{"compound": "GaN(10-10) with 6.1 × 10¹⁴ NH2 cm⁻² replaced by F, starting from one NH2 per top Ga and one H per top N", "system": "0.99 nm² cell", "method": "r²SCAN+rVV10", "highest occupied level of the slab's upper half (relative to vacuum) [eV]": -8.06, "lowest unoccupied level of the slab's upper half (relative to vacuum) [eV]": -5.12}
{"compound": "amorphous gallium zinc oxide with an atomic Ga:Zn ratio of 1:2", "system": "O atom (bonded to 4 Zn; 3.03 Å from the defect) at interstitial H (charge -1; as H on metal; nearest metals Zn at 1.7 Å, Ga at 1.7 Å, Zn at 2.7 Å, Zn at 3.0 Å and Zn at 3.1 Å)", "method": "LAK on r²SCAN geometries", "remark": "such values missed their lab check; a learned potential made the glass; usually not the lowest form at this charge", "quadrupole coupling C_Q of ¹⁷O [MHz]": 4.09}